vdW-DF2 gives monoclinic Pd₂CuAgBr₁₂ (#12) a D(E) averaged from about 0.4 eV below to about 0.4 eV above EF of 0.527 states/eV per atom.
PBEsol predicts that Zr6MnCu (Cmmm) has a D(E) averaged from about 0.4 eV below to about 0.4 eV above EF of 1.044 states/eV per atom.
SOGGA gives a neutral In-on-Ag antisite (10-fold site) in Ag12In6Sn (R-3) (38-atom cell) a D(E) averaged from about 0.4 eV below to about 0.4 eV above EF of 0.296 states/eV per atom.
SG4 predicts that shandite-type Ni₃In₂Se₂ has a D(E) averaged from about 0.4 eV below to about 0.4 eV above EF of 0.495 states/eV per atom.
PBEsol gives W at the vanadium position (W(V)) in L21 VNi₂Ga (on 1 of 8 sublattice sites) a D(E) averaged from about 0.4 eV below to about 0.4 eV above EF of 1.000 states/eV per atom.
LDA gives Mn at the Pd position (Mn(Pd)) (4-fold site) in hexagonal Pd₆Ge₂S (#189) (Mn doping level: 16.7%) a D(E) averaged from about 0.4 eV below to about 0.4 eV above EF of 0.394 states/eV per atom, a spin polarisation near the Fermi level of -21.99 %, a net μ_spin per cell of 1.742 μ_B and a maximum spin magnetic moment on a single atom of 2.012 μ_B.
vdW-DF2 predicts that inverse Heusler Fe₂CoGe has a D(E) averaged from about 0.4 eV below to about 0.4 eV above EF of 0.663 states/eV per atom, a spin polarisation near the Fermi level of -3.67 % and a maximum spin magnetic moment on a single atom of 2.585 μ_B.
r2SCAN gives a neutral missing Ge atom (v(Ge)) in tetragonal YMn₂Ge₂ (#139) (simulation box of 25 atoms) a D(E) averaged from about 0.4 eV below to about 0.4 eV above EF of 0.503 states/eV per atom, a spin polarisation near the Fermi level of -31.52 %, a net μ_spin per cell of 39.27 μ_B and a maximum spin magnetic moment on a single atom of 3.989 μ_B.
MS-B86bl gives MgPtCuIn (F-43m) a D(E) averaged from about 0.4 eV below to about 0.4 eV above EF of 0.309 states/eV per atom.
PBEsol gives LaYRu2Si2 (P4mm) a D(E) averaged from about 0.4 eV below to about 0.4 eV above EF of 0.668 states/eV per atom.
r2SCAN+rVV10 predicts that Sb at the Si position (Sb(Si)) (4-fold site) in tetragonal ScPt₂Si₂ (#129) (on 1 of 16 sublattice sites) has a D(E) averaged from about 0.4 eV below to about 0.4 eV above EF of 0.400 states/eV per atom.
r2SCAN-L predicts that RuRhPtAl3 (Amm2) has a D(E) averaged from about 0.4 eV below to about 0.4 eV above EF of 0.235 states/eV per atom.
r2SCAN+SOC predicts that Y2Zn2In (P4/mbm) has a D(E) averaged from about 0.4 eV below to about 0.4 eV above EF of 0.665 states/eV per atom.
r2SCAN predicts that Si substituting for Ge in La2Ni4GeP3 (P-4m2) (1 in 4) has a D(E) averaged from about 0.4 eV below to about 0.4 eV above EF of 0.518 states/eV per atom.
HSEsol gives a neutral Al vacancy (8-fold site) in Y3Ru2Al9 (Immm) (28-atom cell) (remark: doubtful: the average over energy may be far from the value at the Fermi level itself, and can even change the other way) a D(E) averaged from about 0.4 eV below to about 0.4 eV above EF of 0.405 states/eV per atom.
HSE06 predicts that RuRhZnSn (F-43m) has a D(E) averaged from about 0.4 eV below to about 0.4 eV above EF of 0.241 states/eV per atom.
PBEsol gives a neutral missing Nb atom (v(Nb)) in cubic K₂NbRuO₆ (#225) (simulation box of 40 atoms) (remark: doubtful) a D(E) averaged from about 0.4 eV below to about 0.4 eV above EF of 0.352 states/eV per atom.
HSE06 predicts that Ge at the In position (Ge(In)) in monoclinic Y₄InS₂ (#11) (on 1 of 4 sublattice sites) has a D(E) averaged from about 0.4 eV below to about 0.4 eV above EF of 0.495 states/eV per atom.
PBEsol predicts that Pb at the Sc position (Pb(Sc)) in NiAs-type ScTe (on 1 of 24 sublattice sites) has a D(E) averaged from about 0.4 eV below to about 0.4 eV above EF of 0.774 states/eV per atom.
r2SCAN gives tetragonal CaMnFeSi₂ (#119) a D(E) averaged from about 0.4 eV below to about 0.4 eV above EF of 0.469 states/eV per atom, a spin polarisation near the Fermi level of -14.63 % and a maximum spin magnetic moment on a single atom of 2.698 μ_B.
r2SCAN+D3(BJ) gives monoclinic Hf₃TaS₂Te₅Se (#6) a D(E) averaged from about 0.4 eV below to about 0.4 eV above EF of 0.359 states/eV per atom, an isotropic shear modulus μ (Hill approximation) of 20.91 GPa, a Hill-averaged Young's modulus of 50.44 GPa, an alloy formation enthalpy from the P2/m parent compounds Hf₃TaS₂Se₆ and Hf₃TaS₂Te₆ of 8.030 meV atom⁻¹ and a polycrystalline Poisson's ratio ν (Hill average) of 0.206.
LDA gives TaZn7 (Fm-3m) a D(E) averaged from about 0.4 eV below to about 0.4 eV above EF of 0.345 states/eV per atom.
HSE06 gives cubic Sr₃Nb₄O₁₂ (#204) a D(E) averaged from about 0.4 eV below to about 0.4 eV above EF of 0.151 states/eV per atom.
SCAN+rVV10 predicts that orthorhombic VNi₅ (#65) has a D(E) averaged from about 0.4 eV below to about 0.4 eV above EF of 1.072 states/eV per atom.